First-principles data

crystal, symmetry, method, mixing energy relative to Mg2Zn3O5 and Cd2Zn3O5 in the Imm2 structure [meV per atom]
monoclinic ordered Mg0.2Cd0.2Zn0.6O, "Cm, #8", PBE, -1.067